With HSE, we obtain for a neutral Ag-on-Sn antisite in Ag7Sn (Fm-3m) (32-atom cell) (remark: doubtful) an electronic DOS in a window of about ±0.4 eV centered on the Fermi energy of 0.221 states/eV per atom.
With GGA-PBEsol, we obtain for a Pd dopant on a Cu site (Pd_Cu) (next to 1 Ag, 1 Co and 10 Cu) in Ag1 Co1 Cu5 (No. 1) (substitution level 1/20) a ΔE_sub of -0.33 eV.
Calculations on As2 In7 N2 P3 (No. 8) with SOGGA (remark: doubtful: it includes the strain energy of another functional's geometry) yield a formation energy per atom of -0.02 eV atom⁻¹.
Calculations on a neutral Hf vacancy in HfCoNi4 (F-43m) (24-atom cell, from the pure elements) with DFT-LDA (remark: doubtful: it includes the strain energy of another functional's geometry) yield a defect formation energy of 6.06 eV.
With SevenNet-l3i5 (machine-learned potential), we obtain for neutral O at an interstitial site (O_i) in C2 Eu1 (No. 139) (24-atom supercell, C-rich conditions) a defect formation energy of -1.86 eV.
With r²SCAN, we obtain for Ba2SrTeO6 (R-3) a unit cell dimension a of 6.113 Å and a lattice parameter c of 14.74 Å.
Calculations on Cd1 Cu3 Mg2 Y3 (No. 38) with GGA-PBEsol yield a longitudinal sound velocity vl (polycrystalline) of 4.359 km/s, an isotropic aggregate VS of 2.196 km/s and a Debye temperature from elastic wave velocities of 268.3 K.
With GGA-PBEsol, we obtain for a neutral C interstitial in Au6InSn3 (Cmc21) (40-atom cell, from the pure elements) a defect formation energy of 3.60 eV.
With r2SCAN+D3(BJ)-ATM, we obtain for Cu3 Sc1 Y2(101) surface (No. 123) (film thickness 12.7 Å) an electron work function of 3.33 eV.
Calculations on an As dopant on a Sn site (As_Sn) in Sn3 Ti5 (No. 193) (dopant: As, 8.33%) with GGA-PBEsol yield an electronic DOS in a window of about ±0.4 eV centered on the Fermi energy of 0.899 states/eV per atom.
Calculations on Bi2 F1 In1 O4(010) surface (No. 12) (film thickness 6.8 Å) with GGA-PBEsol yield a computed band gap Eg of 1.96 eV.
With HSE, we obtain for the (110) surface of Ca2Ag (Pnma) (3.5 Å film) (remark: doubtful) an electronic DOS in a window of about ±0.2 eV centered on the Fermi energy of 0.621 states/eV per atom.
With r²SCAN, we obtain for a Cu dopant on a Mn site (Cu_Mn) (site 1 of 2) in Mn3 Rh1 Ti4 (No. 47) (substitution level 1/12) (remark: doubtful) a unit cell dimension a of 3.011 Å, a b-axis lattice constant of 4.277 Å, a lattice parameter c of 8.515 Å, an average of the 8 shortest interatomic distances from the doping site of 2.620 Å and a relative change in volume per atom of -0.002 %.
Calculations on a Ga dopant on a Zn site (Ga_Zn) in Ag3 Sr2 Zn1 (No. 69) (substitution level 1/6) with r²SCAN yield a unit cell dimension a of 8.371 Å, a b-axis lattice constant of 9.333 Å, a lattice parameter c of 16.20 Å, an average of the 3 shortest interatomic distances from the doping site of 2.620 Å and a relative change in volume per atom of 0.056 %.
With HSE, we obtain for Cd1 Eu1 Sn1(10-10) surface (No. 186) (film thickness 12.7 Å) (remark: doubtful: it includes the strain energy of another functional's geometry) a surface energy σ of 1.06 J/m2.
With GGA-PBEsol, we obtain for the (001) surface of TaRh2 (Cmcm) (3.9 Å film) a surface energy σ of 2.84 J/m2.
Calculations on the neutral Pd vacancy (V_Pd) in As1 Ba2 Ga1 Pd6 (No. 166) (30-site supercell, all Δμ = 0 relative to the elemental phases) with PET-OMAD-S (machine-learned potential) yield a defect formation energy of 0.97 eV.
With HSE, we obtain for Au1 Ca2 Pt1(010) surface (No. 11) (film thickness 4.4 Å) a computed band gap Eg of 0.00 eV.
Calculations on La1 Nb1 O4(110) surface (No. 36) (film thickness 7.6 Å) with SCAN+rVV10 yield a VBM depth below vacuum of 6.01 eV.
Calculations on ordered CoGa0.8Al0.2(101) surface (No. 123) (film thickness 11.1 Å) with MACE-MPA-0 (machine-learned potential) yield a surface energy σ of 2.25 J/m2.
Calculations on a (10-10) film of Sc3Ru2NiSn3 (about 13 Å thick (on the ordered crystal's own axes)) with HISS+SOC yield an electronic DOS in a window of about ±0.2 eV centered on the Fermi energy of 0.583 states/eV per atom.
With r²SCAN, we obtain for a neutral Zn-on-Ni antisite (site 3 of 5) in NbNi14Zn (P4/mmm) (32-atom cell) a mean outward NN displacement Δr around the defect of 0.029 Å and a maximum change in position of a host atom of 0.039 Å.
With HSE12s, we obtain for a Cd dopant on a Sb site (Cd_Sb) (site 2 of 3) in Ba2 Pd1 Rh3 Sb4 (No. 21) (substitution level 1/12) an electronic DOS in a window of about ±0.4 eV centered on the Fermi energy of 0.449 states/eV per atom.
With HSE, we obtain for Cu2 Ge1 Te4 Tl2(110) surface (No. 42) (film thickness 4.1 Å) a surface energy σ of 0.21 J/m2.
With GGA-PBEsol, we obtain for the neutral O vacancy (V_O) (site 2 of 5) in O12 Ta1 Ti5 (No. 12) (36 atoms/cell) an electronic DOS in a window of about ±0.4 eV centered on the Fermi energy of 0.505 states/eV per atom.
With r²SCAN, we obtain for a Zn dopant on a Rh site (Zn_Rh) in Rh3 W1 (No. 194) (substitution level 1/18) a ΔE_sub of 0.49 eV.
With GGA-PBEsol, we obtain for Pd1 Ta5 W4 (No. 123) a formation energy per atom of -0.11 eV atom⁻¹.
Calculations on the (110) surface of Ti3Fe2Pd (P4/mmm) (6.1 Å film) with r2SCAN+rVV10 yield an electronic DOS in a window of about ±0.2 eV centered on the Fermi energy of 0.859 states/eV per atom.
With HSE, we obtain for the neutral As vacancy (V_As) in Th3P4-type Pa3As4 (28-atom supercell, As-rich conditions) (remark: doubtful: it includes the strain energy of another functional's geometry) a defect formation energy of 3.46 eV.
Calculations on Cd1 Sn5 Te6 (No. 12) with r²SCAN yield an avg. distance from Te to its 6 NNs of 3.161 Å.
With vdW-DF, we obtain for La4 Sc1 Y4(101) surface (No. 139) (film thickness 9.1 Å) a surface energy σ of 1.08 J/m2.
With r2SCAN+rVV10, we obtain for the (010) surface of Cs4RuO4 (C2/m) (6.6 Å film) (remark: doubtful: it includes the strain energy of another functional's geometry) a surface energy σ of 0.46 J/m2.